{"compound": "InAlN2", "space_group": "P3m1", "system": "-1.5% uniaxial strain along [0001]", "method": "PBE+D3(BJ)", "directionally averaged hole effective mass (harmonic mean) [m0]": 0.458, "energy difference ΔE with respect to the unstrained lattice [meV atom⁻¹]": 2.338, "tension-positive uniaxial stress [GPa]": -3.717}
{"compound": "InGaScAlO6", "space_group": "#8", "system": "-1.2% equibiaxial strain in (001)", "method": "BLYP", "remark": "doubtful", "directionally averaged hole effective mass (harmonic mean) [m0]": 2.916}
{"compound": "Zn4S2SeTe", "space_group": "#156", "method": "DFT (PBE)", "directionally averaged hole effective mass (harmonic mean) [m0]": 0.250, "G_VRH [GPa]": 27.12, "modulus of elasticity (Hill average) [GPa]": 70.30, "elastic stiffness c11 [GPa]": 95.37, "elastic stiffness c12 [GPa]": 41.40}
{"compound": "BaSrHf2O6", "space_group": "#123", "system": "-2% equibiaxial strain in (001)", "method": "DFT (PBE)", "remark": "doubtful", "directionally averaged hole effective mass (harmonic mean) [m0]": 1.257}
{"compound": "WSeTe", "space_group": "#186", "system": "+2% [11-20] uniaxial strain", "method": "DFT-LDA", "directionally averaged hole effective mass (harmonic mean) [m0]": 0.901}
{"compound": "In2Al5PAs6", "space_group": "#8", "system": "shear strain of +3.6% between the [100] and [010] directions", "method": "DFT (PBE)", "directionally averaged hole effective mass (harmonic mean) [m0]": 0.191, "energy difference ΔE with respect to the unstrained lattice [meV atom⁻¹]": 2.872, "shear stress component [GPa]": 1.035}
{"compound": "HfZr3Se8", "space_group": "Pmm2", "method": "DFT (PBEsol)", "remark": "doubtful: the gap is so narrow that the bands may be inverted", "directionally averaged hole effective mass (harmonic mean) [m0]": 0.242}
{"compound": "K2SnCSiO7", "space_group": "#11", "method": "DFT (PBEsol)", "remark": "doubtful", "directionally averaged hole effective mass (harmonic mean) [m0]": 7.628}
{"compound": "ordered WSe1.5S0.5", "system": "2D form, in-plane strain: +2.4%, biaxial", "method": "GFN1-xTB (tight binding)", "remark": "doubtful", "directionally averaged hole effective mass (harmonic mean) [m0]": 1.430}
{"compound": "SnGe3SeTe3", "space_group": "#8", "system": "ε_biax = +2% in the (001) plane, all other strains zero", "method": "AM05", "directionally averaged hole effective mass (harmonic mean) [m0]": 0.309}
{"compound": "RbSrLaTeO6", "space_group": "#216", "method": "DFT (PBE)", "remark": "doubtful", "directionally averaged hole effective mass (harmonic mean) [m0]": 2.011}
{"compound": "MgO", "space_group": "Fm-3m", "method": "WC", "directionally averaged hole effective mass (harmonic mean) [m0]": 0.838}
{"compound": "gamma-tungsten(VI) oxide", "system": "-1.6% [001] uniaxial strain", "method": "DFT (PBE)", "remark": "doubtful: the cells may differ in a second way, such as a distortion that only some of them made, so their differences needn't come from the stated change", "directionally averaged hole effective mass (harmonic mean) [m0]": 1.788, "energy difference ΔE with respect to the unstrained lattice [meV atom⁻¹]": 0.474, "tension-positive uniaxial stress [GPa]": -0.988}
{"compound": "spinel Y2CdS4", "system": "ε_biax = +3% in the (001) plane, all other strains zero", "method": "DFT-LDA", "directionally averaged hole effective mass (harmonic mean) [m0]": 0.509, "energy difference ΔE with respect to the unstrained lattice [meV atom⁻¹]": 20.03, "average in-plane stress (σ_xx + σ_yy)/2 (tensile > 0) [GPa]": 4.223}
{"compound": "Y6ScInN8", "space_group": "C2/m", "method": "DFT-LDA", "directionally averaged hole effective mass (harmonic mean) [m0]": 0.541}
{"compound": "Y3TlZnP4", "space_group": "#215", "system": "-0.8% [111] uniaxial strain", "method": "DFT (PBE)", "directionally averaged hole effective mass (harmonic mean) [m0]": 0.815, "energy difference ΔE with respect to the unstrained lattice [meV atom⁻¹]": 0.136, "tension-positive uniaxial stress [GPa]": -0.143}